Compound & Symmetry & Functional & Result & experiment \\
\hline
AlFeSr2O6 & #123 & r2SCANh & ρ_calc 5.41 g cm⁻³; decomposition energy (negative if stable) 53 meV per atom & - \\
Fe3ZrGe2 & #191 & r2SCAN & ρ_calc 7.66 g cm⁻³; decomposition energy (negative if stable) 84 meV per atom; cohesive energy of the solid 4.83 eV atom⁻¹; electronic DOS g(EF) 0.24 per eV per atom & - \\
AlPtHf & #190 & r2SCAN & ρ_calc 12.82 g cm⁻³; decomposition energy (negative if stable) -78 meV per atom; cohesive energy of the solid 6.36 eV atom⁻¹; electronic DOS g(EF) 0.53 per eV per atom & - \\
Th2Ni3P4 & P-4m2 & r2SCAN & ρ_calc 8.68 g cm⁻³; decomposition energy (negative if stable) 49 meV per atom; cohesive energy of the solid 5.47 eV atom⁻¹; electronic DOS g(EF) 0.28 per eV per atom & - \\
RhMg2 & #139 & optB86b-vdW & ρ_calc 4.95 g cm⁻³; decomposition energy (negative if stable) -13 meV per atom; electronic DOS g(EF) 0.32 per eV per atom & - \\
Ba3(BO3)P & P63/mmc & r2SCAN+rVV10 & ρ_calc 4.73 g cm⁻³; cohesive energy of the solid 5.68 eV atom⁻¹ & - \\
NiVNb & #38 & r2SCAN & ρ_calc 8.10 g cm⁻³; decomposition energy (negative if stable) 13 meV per atom; cohesive energy of the solid 5.43 eV atom⁻¹; electronic DOS g(EF) 0.89 per eV per atom & - \\
CrErF6 & #225 & r2SCAN & ρ_calc 4.18 g cm⁻³; decomposition energy (negative if stable) 44 meV per atom & - \\
AuGdTe2 & #113 & r2SCAN & ρ_calc 8.59 g cm⁻³; decomposition energy (negative if stable) 59 meV per atom; cohesive energy of the solid 4.00 eV atom⁻¹ & - \\
FeRbF4 & #59 & r2SCAN+U & ρ_calc 3.94 g cm⁻³; decomposition energy (negative if stable) -10 meV per atom & - \\
L12 Zn3Ti & #221 & r2SCAN & ρ_calc 6.95 g cm⁻³; decomposition energy (negative if stable) 1 meV per atom; cohesive energy of the solid 2.50 eV atom⁻¹; electronic DOS g(EF) 0.62 per eV per atom & - \\
monoclinic CrKF3 & - & r2SCAN+U & ρ_calc 3.38 g cm⁻³; decomposition energy (negative if stable) 43 meV per atom & - \\
V2OF5 & #1 & r2SCAN+U & ρ_calc 3.53 g cm⁻³; decomposition energy (negative if stable) 2 meV per atom & - \\
Al2FeLi3O6 & #12 & r2SCAN+U & ρ_calc 3.73 g cm⁻³; decomposition energy (negative if stable) 22 meV per atom & - \\
Y2PbF8 & #12 & r2SCAN & ρ_calc 6.04 g cm⁻³; decomposition energy (negative if stable) 25 meV per atom; cohesive energy of the solid 5.59 eV atom⁻¹ & - \\
HgCu4Th & #216 & r2SCAN & ρ_calc 11.75 g cm⁻³; decomposition energy (negative if stable) 5 meV per atom; cohesive energy of the solid 3.84 eV atom⁻¹ & - \\
La5Sb4S & #87 & r2SCAN & ρ_calc 6.03 g cm⁻³; decomposition energy (negative if stable) 20 meV per atom; cohesive energy of the solid 4.97 eV atom⁻¹; electronic DOS g(EF) 0.26 per eV per atom & - \\
alpha-As2Te3 & #12 & r2SCAN+D4 & ρ_calc 5.98 g cm⁻³; decomposition energy (negative if stable) -3 meV per atom & density 6.25 g/cm³ (monoclinic) \\
SrSn3Te4 & P4/mmm & r2SCAN+rVV10 & ρ_calc 5.96 g cm⁻³; decomposition energy (negative if stable) 28 meV per atom; cohesive energy of the solid 3.49 eV atom⁻¹ & - \\
CoNb4Si & #124 & PBEsol & ρ_calc 8.14 g cm⁻³; decomposition energy (negative if stable) 28 meV per atom; electronic DOS g(EF) 0.95 per eV per atom & - \\
HgCd2O3 & R-3m & r2SCAN & ρ_calc 8.68 g cm⁻³; decomposition energy (negative if stable) 7 meV per atom; cohesive energy of the solid 2.83 eV atom⁻¹ & - \\
FeLiBO3 & #15 & r2SCAN+U & ρ_calc 3.19 g cm⁻³ & - \\
La3PSe2 & #71 & r2SCAN & ρ_calc 5.94 g cm⁻³; decomposition energy (negative if stable) 5 meV per atom; cohesive energy of the solid 5.55 eV atom⁻¹; electronic DOS g(EF) 0.44 per eV per atom & - \\
wurtzite-stannite MgCu2SiSe4 & - & r2SCAN+rVV10 & ρ_calc 4.74 g cm⁻³; decomposition energy (negative if stable) 22 meV per atom; cohesive energy of the solid 3.84 eV atom⁻¹ & density 4.676 g/cm³ (orthorhombic, single crystal, calculated from X-ray cell) \\